DFT results

Q: What does ωB97M-V//r2SCAN+rVV10 give for bis(ethylcyclopentadienyl)ruthenium adsorbed on a full inhibitor layer of acetic acid (bound by AcOH + OH* → C2H3O2* + H2O; 6.7 per nm²) on non-crystalline HfO2 with 6.7 surface OH groups per square nanometer (lateral cell area: 1.19 nm²) (remark: not checked against measurements; one patch of a glass that a learned potential made)?
A: The molecular adsorption energy (negative if bound) is -0.87 eV.